Calculated properties

A P-on-O substitution in InGaZnO4 (space group #10) (no cation disorder, O site with first shell of 3 In + 1 Zn at mean distance 2.12 Å, net spin moment 1 μB in charge state +4 and 0 μB in charge state +3) was studied in HISS (remark: it has rearranged away from the named sites; one charge is never the lowest (negative U); an unsure charge correction; one vibration describes it poorly; from an extrapolated curve; such barriers missed their lab check, and real ones can be far lower), where its classical electron-capture energy barrier from the crossing of the configuration-coordinate curves, initial charge +4 equals 0.06 eV.

An interstitial O atom in β-Si3N4 (total magnetization (μB): 0 for q = 0, 1 for q = -1) was studied in HSE06 (remark: a lower electronic state was found; one charge is never the lowest (negative U); such barriers missed their lab check, and real ones can be far lower), where its classical barrier for hole capture at charge state -1 (configuration-coordinate diagram) equals 0.01 eV.

Within HSE06, Mn on Hf's site in monoclinic HfO2 (space group P21/c) (net spin 3 μB at charge 0 and 4 μB at charge -1) (remark: the host also self-traps holes; such barriers missed their lab check, and real ones can be far lower) is found to have a classical barrier for hole capture at charge state -1 (configuration-coordinate diagram) of 0.14 eV and a Marcus-theory energy barrier to hole capture, initial charge -1 of 0.08 eV.

Within r²SCAN, a Si-site vacancy in 4H-SiC (quasi-cubic (k) Si site, total magnetic moment 3 μB for q = -1 and 2 μB for q = -2, metastable configuration for q = -1) (remark: the carrier changes its orbital on the way; from an extrapolated curve; such barriers missed their lab check, and real ones can be far lower) is found to have a classical electron-capture energy barrier from the crossing of the configuration-coordinate curves, initial charge -1 of 0.08 eV.

Within r²SCAN, an interstitial B atom in zinc-blende Si0.5Ge0.5 (ordered alloy, total magnetic moment 0 μB for q = +1 and 1 μB for q = 0, metastable configuration for q = +1) (remark: one charge is never the lowest (negative U); from an extrapolated curve; such barriers missed their lab check, and real ones can be far lower) is found to have a classical barrier for hole capture at charge state 0 (configuration-coordinate diagram) of 0.03 eV.

Within r²SCAN, C on Ge's site next to interstitial H in diamond-cubic Ge (space group Fd-3m) (net spin 1 μB at charge 0 and 0 μB at charge -1, in a metastable form at charge 0) (remark: it has rearranged away from the named sites; one charge would lose its carrier to a band; the carrier changes its orbital on the way; depends on the cell's size; from an extrapolated curve; such barriers missed their lab check, and real ones can be far lower) is found to have a classical electron-capture energy barrier from the crossing of the configuration-coordinate curves, initial charge 0 of 0.04 eV, a Marcus barrier height for electron trapping at the defect with charge 0 of 0.09 eV, a classical barrier for hole capture at charge state -1 (configuration-coordinate diagram) of 0.06 eV and a Marcus-theory energy barrier to hole capture, initial charge -1 of 0.07 eV.

Within r²SCAN, a Fe–H defect pair (Fe_i–H_i) in diamond cubic Si (space group #227) (N↑ − N↓ equivalent to 3 μB at q = +2 and 2 μB at q = +1, higher-lying local minimum at q = +2) (remark: one charge would lose its carrier to a band; such barriers missed their lab check, and real ones can be far lower) is found to have a classical barrier for hole capture at charge state +1 (configuration-coordinate diagram) of 0.46 eV.

Within HSE06, a N-on-Ga antisite defect in wurtzite GaN (space group #186) (N↑ − N↓ equivalent to 0 μB at q = +2 and 1 μB at q = +1, higher-lying local minimum at q = +1) (remark: such barriers missed their lab check, and real ones can be far lower) is found to have a classical electron-capture energy barrier from the crossing of the configuration-coordinate curves, initial charge +2 of 0.69 eV, a Marcus barrier height for electron trapping at the defect with charge +2 of 0.51 eV, a classical barrier for hole capture at charge state +1 (configuration-coordinate diagram) of 0.03 eV and a Marcus-theory energy barrier to hole capture, initial charge +1 of 0.01 eV.